Compound	Space group	System	experiment	Theory	Remark	Formation energy per atom [eV/atom]
ordered Ta0.5Nb0.5P	P-6, #174	-	-	PET-MAD-S 1.6 (machine-learned potential)	-	-0.44
Ag-Cu-Ni-Sn compound Ag7CuNi4Sn4	Pm, #6	-	-	r2SCAN meta-GGA	doubtful: it includes the strain energy of another functional's geometry	0.08
α-PbO2-type GeO2	Pbcn, #60	-	GeO2 (amorphous): formation enthalpy -128.3 kcal/mol (298 K, glass)	GGA-PBE	-	-1.55
CdCs2SeSO6	R-3m, #166	R-3m order with 0% unlike pairs	-	MACE-MPA-0+D3(BJ) (machine-learned potential)	-	-1.61
RuGe	P63/mmc	started as wurtzite	-	r2SCAN meta-GGA	-	0.21
NbMo3N4 (niobium molybdenum nitride)	P-6m2, #187	P-6m2 order with 6% unlike pairs	-	GGA-PBEsol	doubtful: it includes the strain energy of another functional's geometry	-0.77
LaAgSb2 (lanthanum silver antimonide)	P4/nmm, #129	-	-	GGA-PBEsol	-	-0.78
GaVC2 (gallium vanadium carbide)	P6_3mc, #186	-	-	GGA-PBEsol	-	0.40